Within transition-state theory on optB88-vdW//r2SCAN+rVV10 (no better than guessing on published processes), the initial uptake of (tert-butylimido)tris(dimethylamido)tantalum after the inhibitor aniline (100 Pa; a layer with a one-molecule gap in each cell wherever it stays) on bare W(110) versus amorphous Si3N4 with 4.3 NH2 and 4.3 NH per nm² (precursor at 10 Pa) (remark: r2SCAN+rVV10 missed its lab check on sticking probabilities; first steps on ideal surfaces, not a film's selectivity; one patch of a glass that a learned potential made; the limits are for a further step that takes 1 s or no time; the slab has a lower form; this approach missed its lab check on selectivity; uptake on W(110) may be too high) is found to have a lower limit of log10 of the uptake rate on W(110) over that on Si3N4 (250 °C) of -2.7, a lower limit of log10 of the uptake rate on W(110) over that on Si3N4 (350 °C) of -4.7, a upper limit of log10 of the uptake rate on W(110) over that on Si3N4 (250 °C) of 0.8 and a upper limit of log10 of the uptake rate on W(110) over that on Si3N4 (350 °C) of 1.9.